First-principles data

With HSE06, we obtain for K₂AuAs (No. 63) a calculated band gap Eg of 1.53 eV.
With DD-r²SCANH with spin-orbit coupling, we obtain for Na₂Lu₄Si₈PN₁₇ (No. 8) a calculated band gap Eg of 4.54 eV.
With HSEsol, we obtain for Ag15Mg8InGe8Se32 (P2) a calculated band gap Eg of 0.87 eV.
Calculations on BiNb₂SbO₈ (No. 4) with HSE06 yield a calculated band gap Eg of 3.97 eV.